DFT results

formula	space group	method	result
KCuPuBr6	C2/c	r2SCAN+U+rVV10	quadrupole coupling size (Cu) 21.1 MHz; highest NQR line (Cu) 10.6 MHz
CuNb4S8	P63/mmc	r²SCAN	absorption of a small sphere in water (400 to 700 nm) 5.2 μm²/μm³; absorption of a small sphere in water (700 to 1350 nm) 7.2 μm²/μm³
La3Ta2N5Se2	I4/mmm	r2SCAN with spin–orbit coupling	r2SCAN gap with the coupling 0.33 eV
Tb2Rh3Sn5	Cmc21	r²SCAN	electrons per atom (filled shells, Sn 5p) 2.6; band centre from the Fermi level (filled shells, Sn 5p) -3.13 eV